Simulation summary

When Rb2NaRhI2Br4 (C2/m, no. 12) is calculated with optB88-vdW (remark: doubtful: the cell and its end members may not have kept one structure), the energy relative to the composition-weighted average of Rb2NaRhBr6 and Rb2NaRhI6 in their P-3m1 forms is -5.751 meV per atom.